DFT results

Formula & Functional & Tantalum-hydrogen distance in the activated complex (bond being broken) [angstrom] & Transition-state imaginary-mode wavenumber with immobile slab atoms, sign dropped [cm^-1] & net adsorbate charge at the transition state from Bader analysis [e] & E$_{ZPE}$(TS) − E$_{ZPE}$(IS) [eV] \\
\hline
reaction TaH(NH2)Cp2* → Ta(NH2)Cp2* + H* on N-terminated ε-TaN(10-11) & rev-vdW-DF2 & 2.27 & 642 & -0.76 & -0.04 \\